Computed values

Formula  Space group  Functional  Remark  Energy of mixing from MgHfCuZn and MgHfAgZn in the F-43m structure [meV/atom]
cubic Mg₄Hf₄CuAg₃Zn₄  P4̄3m  optB86b-vdW  doubtful: it includes the strain energy of another functional's geometry  -0.514